Computed values

At the DFT (r2SCAN) level, CaSi/4H-SiC(0001) shows an interfacial energy γ of 1.97 J/m^2.